Simulation summary

At the PBEsol level, EuMoCoP₂ in I4̄m2, no. 119 (in the EuFeCoP₂ lattice) shows a min. optical phonon freq. at Γ (imag. as negative) of 131.4 1/cm. At the r²SCAN level, V₂CN in P6̄m2, no. 187 shows a cell volume per atom of 10.2 Å3/atom. According to r²SCAN, Rb₄Pt₂S₂TeSe in Cm, no. 8 has a shear modulus (VRH average) of 14.66 GPa, a Hill-averaged Young's modulus of 38.13 GPa, a Poisson's ratio from the Hill-averaged bulk and shear moduli of 0.300, a longitudinal sound velocity vl (polycrystalline) of 3.015 km/s and a shear sound speed (polycrystalline) of 1.611 km/s. At the PBEsol level, La₆SnPbO₄ in Cmmm, no. 65 shows a heat of formation of -2.23 eV per atom. According to optB86b-vdW, Ir3In in Pm-3m has a calculated band gap Eg of 0.00 eV. According to r²SCAN, SrAl₂Ge₂O₈ in P3̄, no. 147 has a calculated lowest direct bandgap of 4.682 eV. At the DSH level, AgK₂Rb₂F₅ in C2/m, no. 12 shows a calculated band gap Eg of 8.60 eV. At the MS1 level, Ba3Tl2O6 in I4/mmm shows an electronic DOS in a window of about ±0.4 eV centered on the Fermi energy of 0.078 states/eV per atom. According to optPBE-vdW, AlB2-type niobium diboride has a ρλ product along [001] of 5.915 10⁻¹⁶ Ω m². At the PBEsol level, Ba₂CuO₂F in R3̄m, no. 166 shows a min. optical phonon freq. at Γ (imag. as negative) of 45.28 1/cm, a mean electronic dielectric constant ε∞ of 3.748, a long-wavelength refractive index n∞ averaged over polarisation directions of 1.936 and a double refraction (ne − no) of -0.137. According to PBEsol, La2PtTe in R-3m has an elastic tensor component C13 of 50.76 GPa, an elastic tensor component C33 of 111.4 GPa, an elastic tensor component C44 of 27.45 GPa, a Poisson's ratio from the Hill-averaged bulk and shear moduli of 0.324, a longitudinal sound velocity vl (polycrystalline) of 3.466 km/s and a shear sound speed (polycrystalline) of 1.770 km/s. According to HSE06, CsKLi2ZrSe4 in P2 has a heat of formation of -1.45 eV per atom. According to r²SCAN, Ag₂GeSiTe₄ in Fmm2, no. 42 (remark: without LO-TO splitting) has a highest phonon wavenumber at q = 0 (without LO–TO splitting) of 352 1/cm. At the LDA level, GeSbSe3 in R-3 shows a heat of formation of -0.22 eV per atom. According to r²SCAN, YGa₂Si₂ in C2/m, no. 12 has a heat of formation of -0.21 eV per atom. At the PBEsol level, CaZnAl₆ in P4/mmm, no. 123 shows an electronic DOS in a window of about ±0.2 eV centered on the Fermi energy of 0.312 states/eV per atom, a shear modulus (VRH average) of 23.71 GPa, a Hill-averaged Young's modulus of 63.31 GPa, an elastic tensor component C11 of 84.25 GPa, an elastic tensor component C12 of 40.29 GPa and an elastic tensor component C13 of 62.17 GPa. According to mBEEF, Ti₃Ir₂Pt in P4/mmm, no. 123 (-2.4% (001) biaxial strain) has a cell volume per atom of 14.3 Å3/atom. At the LDA level, Zn3AsBrCl2 in Pm shows a directional harmonic mean hole mass ⟨1/mh*⟩⁻¹ of 0.273 m_0. According to optPBE-vdW, MgCoGe in P4/nmm, no. 129 has a cell volume per atom of 15.6 Å3/atom. At the GW (G0W0@r2SCAN) level, CsScCdI₆ in P312, no. 149 shows a calculated lowest direct bandgap of 4.380 eV. At the HSE06 level, InPOTeSe₂ in P1, no. 1 shows a shear sound speed (polycrystalline) of 1.569 km/s and a Debye temperature from elastic constants of 168.7 K. According to DD-r2SCANH, Al₂TeSe₄ in I4/m, no. 87 ((001) in-plane biaxial strain of +2%, no out-of-plane cell relaxation) has a calculated lowest direct bandgap of 2.776 eV. At the PBEsol level, antiperovskite Mg₃NAs (remark: without LO-TO splitting) shows a highest phonon wavenumber at q = 0 (without LO–TO splitting) of 553 1/cm. At the PBEsol level, Sr₂MnO₃ in C2/m, no. 12 shows an electronic DOS in a window of about ±0.4 eV centered on the Fermi energy of 0.170 states/eV per atom, a spin polarization near EF of -32.99 %, a Γ-point frequency of the computational cell's topmost phonon branch of 612.9 1/cm and a maximum site-projected spin moment of 2.755 μ_B.